According to DFT-r2SCAN, Cl_S (next to 1 Mo and 2 W) in a sheet of MoWS2Te2 (1 in every 12 substituted) has a lattice constant a of 3.382 Å, a b of 5.859 Å, a thickness excluding van der Waals radii of 3.446 Å, a ⟨dNN⟩ (dopant site, 3-fold coordination) of 2.549 Å and a ΔA_atom/A_atom of 0.934 %.
At the DFT-r2SCAN level, W substituting for Nb in NbMnRh6 (P4/mmm) (1 in 4) shows a lattice constant a of 5.422 Å, a c-axis lattice parameter of 3.834 Å, a ⟨dNN⟩ (dopant site, 12-fold coordination) of 2.690 Å and a per-atom volume change ΔV/V0 of -0.333 %.
At the r2SCAN+D3(BJ) level, Ge_Bi (next to 3 Se and 3 Te) in BiSbSeTe2 (#8) (1 in every 6 substituted) shows a lattice constant a of 7.315 Å, a b of 4.194 Å, a c-axis lattice parameter of 20.43 Å, a ⟨dNN⟩ (dopant site, 6-fold coordination) of 2.989 Å and a per-atom volume change ΔV/V0 of -1.907 %.
According to DFT-r2SCAN, Zn substituting for Ge (next to 4 Ge, 1 Nb, 5 Si and 4 Ti) in Ti3NbGe5Si3 (P2) (1 in 15) has a lattice constant a of 4.940 Å, a b of 8.492 Å, a c-axis lattice parameter of 5.006 Å, a ⟨dNN⟩ (dopant site, 14-fold coordination) of 2.870 Å and a per-atom volume change ΔV/V0 of 0.051 %.
At the DFT-HSE06 level, BiBa2KO5 (#71) shows a lattice constant a of 4.271 Å, a b of 6.482 Å, a c-axis lattice parameter of 12.14 Å, a density of 5.956 g/cm^3, a ⟨dNN⟩ of 2.329 Å and an average distance between K and its 10 nearest neighbours of 3.214 Å.
According to DFT-r2SCAN, Nb_Pt in fcc platinum (with 3.7% niobium) has a lattice constant a of 3.945 Å, a ⟨dNN⟩ (dopant site, 12-fold coordination) of 2.755 Å and a per-atom volume change ΔV/V0 of 0.375 %.
According to DFT-r2SCAN, Li_V in C15 V2Ta (#227) (1 in every 16 substituted) has a lattice constant a of 7.097 Å, a ⟨dNN⟩ (dopant site, 6-fold coordination) of 2.521 Å and a per-atom volume change ΔV/V0 of -0.206 %.
At the DFT-r2SCAN level, La substituting for Sr in SrPb3Te4 (Cmmm) (1 in 4) shows a lattice constant a of 9.338 Å, a b of 13.20 Å, a c-axis lattice parameter of 4.641 Å, a ⟨dNN⟩ (dopant site, 6-fold coordination) of 3.252 Å and a per-atom volume change ΔV/V0 of 0.005 %.
According to DFT-PBEsol, SnK2RbSb3 (#8) has a lattice constant a of 17.61 Å, a b of 4.322 Å, a c-axis lattice parameter of 7.071 Å, a density of 4.021 g/cm^3, a ⟨dNN⟩ of 3.180 Å and a β (conventional cell) of 96.33 degrees.
According to DFT-r2SCAN, La2GaSb4 (P-4m2) has a lattice constant a of 4.421 Å and a c-axis lattice parameter of 10.58 Å.
At the DFT-r2SCAN level, In substituting for Si (5-fold site) in La2Pt4CuSi3 (C222) (1 in 9) shows a lattice constant a of 6.312 Å, a b of 6.057 Å, a c-axis lattice parameter of 9.798 Å, a ⟨dNN⟩ (dopant site, 5-fold coordination) of 2.733 Å and a per-atom volume change ΔV/V0 of 2.395 %.
According to DFT-r2SCAN, In substituting for Pd in Ba4PdCuZn2 (P-6m2) (1 in 4) has a lattice constant a of 4.582 Å, a c-axis lattice parameter of 17.16 Å, a ⟨dNN⟩ (dopant site, 3-fold coordination) of 2.743 Å and a per-atom volume change ΔV/V0 of 1.875 %.